First-principles data

| formula | system | theory | remark | result |
|---|---|---|---|---|
| polar o-HfO<sub>2</sub> with 12.5% of the cations replaced by Ce | stress-free, one SQS (Hf<sub>28</sub>Ce<sub>4</sub>O<sub>64</sub>), homogeneous switching, polar layers become spacers and spacers become polar | LDA | not checked against measurements; the band's highest image may be no saddle; another path to the same state is lower | ferroelectric switching energy barrier 120.6 meV per formula unit |
| polar orthorhombic ZrO<sub>2</sub> containing Ce on 6.25% of the cation sites in a planar arrangement, adjacent cation planes normal to the b axis being filled in turn | unstressed, Zr<sub>30</sub>Ce<sub>2</sub>O<sub>64</sub> simulation cell, uniform polarization switching through a tetragonal intermediate structure | GGA-PBEsol | not checked against measurements | ferroelectric switching energy barrier 32.3 meV per formula unit; relative energy of the reversed state (initial state = 0, dopants not redistributed) -0.1 meV per formula unit; half the switched polarization along c 51.7 μC cm⁻² |
| ZrO<sub>2</sub>:Er (Pca2₁, 6.25% cation-site substitution, 1.56% of O sites vacant for charge balance) | fully relaxed, one Zr<sub>30</sub>Er<sub>2</sub>O<sub>63</sub> SQS, uniform shift-across (SA) switching path through Pbcm, O passing through the cation planes | r2SCAN+rVV10 | not checked against measurements | ferroelectric switching energy barrier 133.2 meV per formula unit; relative energy of the reversed state (initial state = 0, dopants not redistributed) 2.3 meV per formula unit; half the switched polarization along c 66.5 μC cm⁻² |
| Hf<sub>0.5</sub>Zr<sub>0.5</sub>O<sub>2</sub>:Sc (Pca2₁, 6.25% cation-site substitution, 1.56% of O sites vacant for charge balance) | (001)-oriented film at +2% epitaxial strain, biaxial, one Hf<sub>15</sub>Zr<sub>15</sub>Sc<sub>2</sub>O<sub>63</sub> special quasirandom structure, uniform switching through the t-phase | r2SCAN+rVV10 | not checked against measurements; the tetragonal structure is distorted | ferroelectric switching energy barrier 38.5 meV per formula unit; relative energy of the reversed state (initial state = 0, dopants not redistributed) 6.6 meV per formula unit; half the switched polarization along c 43.2 μC cm⁻² |
| polar orthorhombic (Pca21) HfO2 with Ce on 6.25% of the cation sites | (111) film at -3% biaxial strain, one quasi-random Hf30Ce2O64 cell, lowest unconstrained path found for polarization reversal in 32 formula units | r²SCAN | not checked against measurements; the path passes a structure below both polar states; the saddle is unconfirmed | ferroelectric switching energy barrier 15.9 meV per formula unit |
| HfO<sub>2</sub>:Fe (Pca2₁, 12.5% cation-site substitution, 3.12% of O sites vacant for charge balance) | unstressed, one Hf<sub>28</sub>Fe<sub>4</sub>O<sub>62</sub> SQS, uniform polarization inversion, polar → tetragonal → reversed polar | LDA | not checked against measurements | ferroelectric switching energy barrier 81.9 meV per formula unit; relative energy of the reversed state (initial state = 0, dopants not redistributed) 64.0 meV per formula unit; half the switched polarization along c 46.8 μC cm⁻² |
| polar o-phase Hf<sub>0.5</sub>Zr<sub>0.5</sub>O<sub>2</sub> (Pca2_1) doped with Ca on 3.12% of cation sites, with 1.56% of the O sites vacant for charge compensation and a further 1.56% vacant uncompensated | zero stress, single Zr<sub>16</sub>Hf<sub>15</sub>CaO<sub>62</sub> SQS, lowest-energy unconstrained switching path found, 32 f.u. reversed | GGA-PBEsol | not checked against measurements; the saddle is unconfirmed; a path that begins at a vacancy wasn't tried | ferroelectric switching energy barrier 41.1 meV per formula unit |
| polar orthorhombic (Pca21) HfO2 with Ca on 6.25% of the cation sites and Mo on 6.25% of the cation sites | stress-free, one quasi-random Hf28Ca2Mo2O64 cell, uniform polarization reversal with the polar and spacer layers swapping roles | GGA-PBEsol | not checked against measurements; another path to the same state is lower | ferroelectric switching energy barrier 61.4 meV per formula unit |
| wurtzite GaN with Zn on 25% of the cation sites and Zr on 25% of the cation sites | stress-free, one quasi-random Ga24Zn12Zr12N48 cell, lowest unconstrained path found for polarization reversal in 48 formula units | GGA-PBEsol | not checked against measurements | ferroelectric switching energy barrier 65.4 meV per formula unit |
| ZnO (wurtzite), Mg content 33.3% of cation sites | biaxially strained (-2%) (0001) film, single Zn<sub>32</sub>Mg<sub>16</sub>O<sub>48</sub> SQS, coherent polarization reversal through the layered hexagonal phase | HSE06 on r2SCAN+rVV10 geometries | not checked against measurements | ferroelectric switching energy barrier 347.7 meV per formula unit |
| polar o-phase ZrO<sub>2</sub>:Ce (12.5% of cations) with the Ce atoms clustered on neighbouring sites | unstressed, Zr<sub>28</sub>Ce<sub>4</sub>O<sub>64</sub> simulation cell, uniform polarization switching through a tetragonal intermediate structure | LDA | not checked against measurements | ferroelectric switching energy barrier 14.4 meV per formula unit; relative energy of the reversed state (initial state = 0, dopants not redistributed) 0.0 meV per formula unit; half the switched polarization along c 48.4 μC cm⁻² |
| wurtzite AlN with Ca on 8.33% of the cation sites and Si on 8.33% of the cation sites | (0001) film at 0% biaxial strain, one quasi-random Al40Ca4Si4N48 cell, lowest unconstrained path found for polarization reversal in 48 formula units | HSE06 on r2SCAN+rVV10 geometries | not checked against measurements | ferroelectric switching energy barrier 76.9 meV per formula unit |
| ZrO<sub>2</sub>:Sc (Pca2₁, 6.25% cation-site substitution, 1.56% of O sites vacant for charge balance) | (001)-oriented film at 0% epitaxial strain, biaxial, one Zr<sub>30</sub>Sc<sub>2</sub>O<sub>63</sub> special quasirandom structure, uniform switching through the t-phase | HSE06 on r2SCAN+rVV10 geometries | not checked against measurements | ferroelectric switching energy barrier 32.1 meV per formula unit |
| nitrogen-doped polar orthorhombic Hf<sub>0.5</sub>Zr<sub>0.5</sub>O<sub>2</sub> (space group Pca2_1), N on 3.12% of anion sites, compensating V_O on 1.56% of O sites | zero stress, single Hf<sub>16</sub>Zr<sub>16</sub>O<sub>61</sub>N<sub>2</sub> SQS, lowest-energy unconstrained switching path found, 32 f.u. reversed | GGA-PBEsol | not checked against measurements | ferroelectric switching energy barrier 43.1 meV per formula unit |
| Al<sub>0.83</sub>Sc<sub>0.17</sub>N (wurtzite), Gd content 2.08% of cation sites | zero stress, single Al<sub>39</sub>Sc<sub>8</sub>GdN<sub>48</sub> SQS, lowest-energy unconstrained switching path found, 48 f.u. reversed | LDA | not checked against measurements | ferroelectric switching energy barrier 76.2 meV per formula unit |
| Hf<sub>0.5</sub>Zr<sub>0.5</sub>O<sub>2</sub>:Ca (Pca2₁, 3.12% cation-site substitution, 1.56% of O sites vacant for charge balance) | (001) film under 0% biaxial strain, one quasirandom Zr<sub>16</sub>Hf<sub>15</sub>CaO<sub>63</sub> supercell, lowest of the unconstrained polarization-reversal paths found, 32 f.u. reversed | HSE06 on r2SCAN+rVV10 geometries | not checked against measurements | ferroelectric switching energy barrier 38.5 meV per formula unit |